Computed values

Ba4Ge2Bi5 (space group No. 10) by r2SCAN+rVV10 → density of states at the Fermi energy including spin-orbit interaction 0.37 per eV per atom